ZrPd6Au2 [C2/m], (100) face, d_slab = 16.8 Å by r2SCAN meta-GGA → mean distance to the closest neighbouring atom 2.743 Å, slab thickness d between the centres of the outermost atoms 15.58 Å, minimum nearest-neighbour distance 2.637 Å
Sr2Zn3Al4Si [P-4m2], neutral Al vacancy (site 1 of 3), 30-atom cell, from the pure elements by DFT (PBEsol) → formation energy 1.75 eV
MoNi2Si3 [R3m], (11-20) face, d_slab = 7.5 Å by mTASK → theoretical energy gap 0.00 eV
SnGeS3 [P21/c], two-dimensional (2D) nanosheet, layer number N = 1 by r2SCAN+rVV10 → cleavage energy Ecl 0.30 J m⁻²